SrAg3Ga2 (P-1), neutral vacancy on the Ag sublattice (V_Ag) (next to 5 Ag and 4 Ga), 24-atom host supercell; HSE06 hybrid DFT; density of states within about 0.4 eV of the Fermi level 0.369 states/eV per atom
TiCuGa (P-62m); WC; density of states within about 0.4 eV of the Fermi level 0.643 states/eV per atom
Nb6MnRh (Pm-3), substitutional Au on the Rh site (Au_Rh), substitution level 1/4; MS-B86bl; density of states within about 0.4 eV of the Fermi level 0.887 states/eV per atom
SrPd6Sb4 (P-6m2), neutral Pd-on-Sb antisite (9-fold site), 33-atom cell; HISS; density of states within about 0.4 eV of the Fermi level 0.367 states/eV per atom
Sr3Nb4O12 (Im-3), neutral Sr-on-Nb antisite defect (Sr_Nb), 38-atom host supercell; HSEsol; density of states within about 0.4 eV of the Fermi level 0.075 states/eV per atom
Ta14WMo (P4/mmm), neutral vacancy on the Ta sublattice (V_Ta) (site 1 of 5), 32-atom host supercell; r2SCAN meta-GGA; density of states within about 0.4 eV of the Fermi level 1.107 states/eV per atom
IrSn3Pb (Aem2); r2SCAN meta-GGA; density of states within about 0.4 eV of the Fermi level 0.354 states/eV per atom; energy of mixing from IrSn4 and IrPb4 in the P4/nbm structure 14.83 meV/atom
Ta3Mo2 (R-3m), substitutional Zr on the Ta site (Zr_Ta) (next to 7 Mo and 7 Ta), substitution level 1/21; r2SCAN+D3(BJ)-ATM; density of states within about 0.4 eV of the Fermi level 0.750 states/eV per atom
Zr6AuGa (Pm-3), neutral vacancy on the Ga sublattice (V_Ga), 32-atom host supercell; HSE06 hybrid DFT; density of states within about 0.4 eV of the Fermi level 0.775 states/eV per atom
NbAl17 (R3m); HSEsol; density of states within about 0.4 eV of the Fermi level 0.317 states/eV per atom
Fe5CoRh2 (I4/mmm); WC; density of states within about 0.4 eV of the Fermi level 0.819 states/eV per atom; spin polarisation near the Fermi level -46.95 %; largest spin moment on one atom 2.904 μB
Ca2MgZnBi4 (C2), Au substituting for Zn, 1 in 4; r2SCAN meta-GGA; density of states within about 0.4 eV of the Fermi level 0.192 states/eV per atom
SrMgAl2Si2 (P-3m1); HSE06 hybrid DFT; density of states within about 0.4 eV of the Fermi level 0.241 states/eV per atom
Mg2RhSi (P63/mmc), neutral Rh vacancy, 32-atom cell; optB86b-vdW; density of states within about 0.4 eV of the Fermi level 0.234 states/eV per atom
HfV6Ga6 (Immm), neutral V vacancy (site 1 of 2), 26-atom cell; r2SCAN+D3(BJ)-ATM; density of states within about 0.4 eV of the Fermi level 0.797 states/eV per atom
Zr3Nb4N7 (Cm), neutral vacancy on the Nb sublattice (V_Nb) (site 1 of 4), 42-atom host supercell; DFT (PBEsol); density of states within about 0.4 eV of the Fermi level 0.348 states/eV per atom